* amorphous InZnO_x (In/Zn = 1/3), Zn atom (with a share of the trapped electrons; neighbours O at 1.94, 2.02 and 2.04 Å; nearest metal Zn at 2.69 Å; 1.44 Å from the defect) at an O vacancy with one H 3.0 Å away (charge -1; as H on metal; the missing O was bonded to 1 In and 3 Zn; the metals nearest to the vacant site are Zn at 1.4 Å, Zn at 1.5 Å, In at 2.1 Å, Zn at 2.5 Å and Zn at 3.2 Å): HSE06 ΔSCF on r²SCAN geometries (remark: not checked against measurements; a learned potential made the glass; it may ionize in a larger cell; metals trap two of the electrons, and in HSE06 such forms are almost never as stable as charge +1; without the cell's charged background, about 0.2 eV higher per unit of positive charge) XPS chemical shift ΔEb of the Zn 2p level relative to its mean in the defect-free film -0.07 eV
* amorphous multicomponent oxide with In, Ga and Zn cations in a mole ratio of 3:1:1, Zn atom (with a share of the trapped electrons; neighbours O at 1.91, 1.97 and 2.05 Å; nearest metal In at 2.52 Å; 4.36 Å from the defect) at interstitial H (charge -1; as a hydroxyl; nearest metals In at 2.4 Å, In at 2.7 Å, In at 2.7 Å, In at 3.0 Å and Ga at 3.2 Å): HSE06 ΔSCF on r²SCAN geometries (remark: not checked against measurements; a learned potential made the glass; the structure isn't a minimum in HSE06; it may ionize in a larger cell; metals trap two of the electrons, and in HSE06 such forms are almost never as stable as charge +1; without the cell's charged background, about 0.2 eV higher per unit of positive charge) XPS chemical shift ΔEb of the Zn 2p level relative to its mean in the defect-free film -0.44 eV
* amorphous multicomponent oxide with In, Ga and Zn cations in a mole ratio of 3:2:1, Zn atom (neighbours O at 1.93, 1.99, 2.01 and 2.06 Å; nearest metal Ga at 2.86 Å), quenched, defect-free, sample ID 4: LAK ΔSCF on r²SCAN geometries (remark: not checked against measurements; a learned potential made the glass) XPS chemical shift ΔEb of the Zn 2p level relative to its mean in the defect-free film 0.12 eV
* amorphous GaZnO_x (Ga/Zn = 1/5), Zn atom (neighbours O at 1.90, 1.91 and 1.98 Å; nearest metal Zn at 3.03 Å; 3.19 Å from the defect) at interstitial H (charge +1; as a hydroxyl; nearest metals Zn at 2.5 Å, Zn at 2.6 Å, Zn at 2.6 Å, Zn at 2.7 Å and Zn at 2.7 Å): LAK ΔSCF on r²SCAN geometries (remark: not checked against measurements; a learned potential made the glass; includes a lasting rearrangement of the glass; without the cell's charged background, about 0.2 eV higher per unit of positive charge) XPS chemical shift ΔEb of the Zn 2p level relative to its mean in the defect-free film 0.74 eV
* amorphous In-Zn oxide (In:Zn = 1:2), Zn atom (neighbours O at 1.89, 1.92, 1.99 and 2.03 Å; nearest metal Zn at 2.68 Å; 2.38 Å from the defect) at interstitial H (charge +1; as a hydroxyl; nearest metals Zn at 2.4 Å, Zn at 2.4 Å, Zn at 2.5 Å, Zn at 2.6 Å and In at 2.6 Å): LAK ΔSCF on r²SCAN geometries (remark: not checked against measurements; a learned potential made the glass; without the cell's charged background, about 0.2 eV higher per unit of positive charge) XPS chemical shift ΔEb of the Zn 2p level relative to its mean in the defect-free film 0.43 eV
* a-Al₂O₃/a-In₃GaZn₂O₈ stack, Zn atom (bonded to 3 O at 1.84 to 2.02 Å; 3.5 Å from the defect's centre; 0.3 Å into the amorphous In3GaZn2O8 from the interface) at an In vacancy with added 2 H (charge -1; 2.0 Å into the amorphous In3GaZn2O8 from the interface) in a stack: PBEsol ΔSCF on HSE06 geometries (remark: atoms' shifts narrowly missed their lab check; one small model of the interface) Zn 2p CLS vs. the same atom with the defect absent -0.17 eV, Zn 2p ΔBE, initial-state part (with defect minus without, same atom) -0.20 eV, final-state contribution to the Zn 2p core-level shift relative to the same atom without the defect 0.03 eV
* amorphous multicomponent oxide with In, Ga and Zn cations in a mole ratio of 1:4:1, Zn atom (neighbours O at 1.93, 1.99, 2.14 and 2.32 Å; H at 1.65 Å; nearest metal Zn at 2.65 Å; 1.65 Å from the defect) at interstitial H (charge -1; as H on metal; nearest metals Zn at 1.7 Å, Zn at 1.7 Å, Ga at 2.6 Å, Ga at 3.1 Å and In at 3.3 Å): LAK ΔSCF on r²SCAN geometries (remark: not checked against measurements; a learned potential made the glass; usually not the lowest form at this charge; without the cell's charged background, about 0.2 eV higher per unit of positive charge) XPS chemical shift ΔEb of the Zn 2p level relative to its mean in the defect-free film -0.09 eV
* cubic zinc monoselenide, N substitutional on Se neighboring a Se vacancy, charge +1, atom: Zn with 1 N at 1.91 Å and 2 Se at 2.46 Å, 1.9 Å from the defect: HSE06 ΔSCF on r²SCAN geometries (remark: such values missed their lab check, which had only other elements) Zn 2p core-level shift relative to the perfect crystal 0.43 eV
* amorphous InZnO_x (In/Zn = 1/5), Zn atom (neighbours O at 1.91, 1.96 and 2.13 Å; H at 1.79 Å; nearest metal Zn at 2.67 Å; 1.79 Å from the defect) at an O vacancy holding one H (charge -1; as H on metal; the missing O was bonded to 1 In and 3 Zn; nearest metals Zn at 1.8 Å, Zn at 2.0 Å, Zn at 2.2 Å, In at 2.7 Å and Zn at 3.0 Å): HSE06 ΔSCF on r²SCAN geometries (remark: not checked against measurements; a learned potential made the glass; it may ionize in a larger cell; metals trap two of the electrons, and in HSE06 such forms are almost never as stable as charge +1; includes a lasting rearrangement of the glass; without the cell's charged background, about 0.2 eV higher per unit of positive charge) XPS chemical shift ΔEb of the Zn 2p level relative to its mean in the defect-free film 0.53 eV
* amorphous InZnO_x (In/Zn = 2/1), Zn atom (neighbours O at 1.94, 1.98, 1.98 and 2.01 Å; nearest metal In at 2.95 Å), quenched, defect-free, sample ID 6: r²SCAN ΔSCF (remark: not checked against measurements; a learned potential made the glass) XPS chemical shift ΔEb of the Zn 2p level relative to its mean in the defect-free film 0.08 eV
* amorphous InGaZnO₄ with a low mass density of 5.53 g cm⁻³, Zn atom (with a share of the trapped electrons; neighbours O at 1.95, 2.23 and 2.27 Å; nearest metal Ga at 2.40 Å; 1.78 Å from the defect) at an O vacancy with one H 2.7 Å away (charge -1; as H on metal; the missing O was bonded to 1 Ga and 2 Zn; the metals nearest to the vacant site are Ga at 1.4 Å, Zn at 1.8 Å, Ga at 2.9 Å, Zn at 3.4 Å and Ga at 3.7 Å): r²SCAN ΔSCF (remark: not checked against measurements; a learned potential made the glass; metals trap two of the electrons, and in HSE06 such forms are almost never as stable as charge +1; without the cell's charged background, about 0.2 eV higher per unit of positive charge) XPS chemical shift ΔEb of the Zn 2p level relative to its mean in the defect-free film 0.07 eV
* amorphous SiO2 on amorphous InGaZnO4 (model 2), Zn atom (bonded to 4 O at 1.84 to 2.13 Å; 5.4 Å from the defect's centre; 1.7 Å into the amorphous InGaZnO4 from the interface) at an O vacancy with added H (charge +3; 0.3 Å into the amorphous InGaZnO4 from the interface) in a stack: r²SCAN ΔSCF on HSE06 geometries (remark: atoms' shifts narrowly missed their lab check; one small model of the interface; includes a wider rearrangement of the stack; atoms move off their sites; the passivant doesn't stay bonded at the defect) ΔBE(Zn 2p) vs. the interior mean of defect-free amorphous InGaZnO₄ 1.13 eV
* amorphous multicomponent oxide with In, Ga and Zn cations in a mole ratio of 1:3:2, Zn atom (neighbours O at 2.03 and 2.11 Å; H at 1.58 Å; nearest metal Zn at 2.48 Å; 1.58 Å from the defect) at an O vacancy with one H 2.6 Å away (charge -1; as H on metal; the missing O was bonded to 1 Ga and 3 Zn; the metals nearest to the vacant site are Ga at 1.5 Å, Zn at 1.7 Å, Zn at 1.8 Å, Zn at 3.0 Å and Ga at 3.3 Å): HSE06 ΔSCF on r²SCAN geometries (remark: not checked against measurements; a learned potential made the glass; metals trap two of the electrons, and in HSE06 such forms are almost never as stable as charge +1; without the cell's charged background, about 0.2 eV higher per unit of positive charge) XPS chemical shift ΔEb of the Zn 2p level relative to its mean in the defect-free film 0.41 eV
* amorphous GaZnO_x (Ga/Zn = 2/1), metal with a share of the trapped electrons at an O vacancy (charge 0): HSE06 ΔSCF on r²SCAN geometries (remark: not checked against measurements; a learned potential made the glass; some sites include a lasting rearrangement of the glass) mean shift in Zn 2p core-electron binding energy (ΔCEBE) across 9 sites where the atom is zinc, measured from that element's average in the defect-free film 0.28 eV, lowest Zn 2p binding energy shift among 9 Zn sites with respect to the Zn average in the defect-free film -0.05 eV, Zn 2p binding energy minus its mean over Zn atoms in the defect-free film, highest of 9 sites where the atom in question is Zn 0.74 eV, Zn 2p binding energy shift scatter (1σ, 9 sites where the selected atom is Zn) 0.27 eV
* amorphous multicomponent oxide with In, Ga and Zn cations in a mole ratio of 2:1:2, Zn atom (neighbours O at 1.90, 2.01 and 2.03 Å; H at 1.57 Å; nearest metal Zn at 2.79 Å; 1.57 Å from the defect) at an O vacancy with one H 3.2 Å away (charge -1; as H on metal; the missing O was bonded to 1 In, 1 Ga and 2 Zn; the metals nearest to the vacant site are Ga at 1.5 Å, In at 1.9 Å, Zn at 2.2 Å, In at 3.0 Å and In at 3.6 Å): r²SCAN ΔSCF (remark: not checked against measurements; a learned potential made the glass; metals trap two of the electrons, and in HSE06 such forms are almost never as stable as charge +1; without the cell's charged background, about 0.2 eV higher per unit of positive charge) XPS chemical shift ΔEb of the Zn 2p level relative to its mean in the defect-free film 0.20 eV
* amorphous multicomponent oxide with In, Ga and Zn cations in a mole ratio of 1:2:1, Zn atom (neighbours O at 1.83, 1.86 and 1.90 Å; nearest metal Ga at 3.10 Å; 2.39 Å from the defect) at an O vacancy (charge +2; the missing O was bonded to 1 In, 1 Ga and 1 Zn; nearest metals Zn at 2.4 Å, Ga at 2.8 Å, In at 2.9 Å, Ga at 3.1 Å and Ga at 3.2 Å): r²SCAN ΔSCF (remark: not checked against measurements; a learned potential made the glass; without the cell's charged background, about 0.2 eV higher per unit of positive charge) XPS chemical shift ΔEb of the Zn 2p level relative to its mean in the defect-free film 0.86 eV
* amorphous Ga-Zn oxide (Ga:Zn = 1:2), Zn atom (neighbours O at 1.87, 1.96, 2.05 and 2.07 Å; nearest metal Ga at 2.89 Å; 2.5 Å from the defect) at interstitial H (charge +1; as a hydroxyl; nearest metals Zn at 2.5 Å, Zn at 2.5 Å, Zn at 2.5 Å, Zn at 2.8 Å and Zn at 2.8 Å): HSE06 ΔSCF on r²SCAN geometries (remark: not checked against measurements; a learned potential made the glass; without the cell's charged background, about 0.2 eV higher per unit of positive charge) XPS chemical shift ΔEb of the Zn 2p level relative to its mean in the defect-free film 0.57 eV
* a-Al₂O₃/a-InGaZn₄O₇ stack, Zn atom (bonded to 3 O at 1.97 to 2.11 Å and 1 N at 2.05 Å; bonded to the added N; 0.4 Å into the amorphous InGaZn4O7 from the interface) at an O vacancy with 2 N in place of 2 O beside it (charge +3; spin moment 1 μB; 0.8 Å into the amorphous Al2O3 from the interface) in a stack: r²SCAN ΔSCF on HSE06 geometries (remark: atoms' shifts narrowly missed their lab check; one small model of the interface; the mean of any spin-split line; includes a wider rearrangement of the stack; atoms move off their sites) ΔBE(Zn 2p) vs. the interior mean of defect-free amorphous InGaZn₄O₇ 1.06 eV
* amorphous multicomponent oxide with In, Ga and Zn cations in a mole ratio of 1:3:6, Zn atom (neighbours O at 1.86 and 1.86 Å; H at 1.58 Å; nearest metal Zn at 2.99 Å; 1.58 Å from the defect) at an O vacancy holding one H (charge +1; as H on metal; the missing O was bonded to 1 Ga and 3 Zn; nearest metals Zn at 1.7 Å, Zn at 2.1 Å, Ga at 2.7 Å, Zn at 2.7 Å and Ga at 3.5 Å): LAK ΔSCF on r²SCAN geometries (remark: not checked against measurements; a learned potential made the glass; without the cell's charged background, about 0.2 eV higher per unit of positive charge) XPS chemical shift ΔEb of the Zn 2p level relative to its mean in the defect-free film 0.64 eV
* amorphous GaZnO_x (Ga/Zn = 5/1), Zn atom (neighbours O at 1.95, 1.95 and 1.97 Å; H at 1.61 Å; nearest metal Ga at 2.89 Å; 1.61 Å from the defect) at interstitial H (charge -1; as H on metal; nearest metals Zn at 1.6 Å, Ga at 1.7 Å, Ga at 3.0 Å, Ga at 3.1 Å and Ga at 3.6 Å): r²SCAN ΔSCF (remark: not checked against measurements; a learned potential made the glass; usually not the lowest form at this charge; without the cell's charged background, about 0.2 eV higher per unit of positive charge) XPS chemical shift ΔEb of the Zn 2p level relative to its mean in the defect-free film -0.28 eV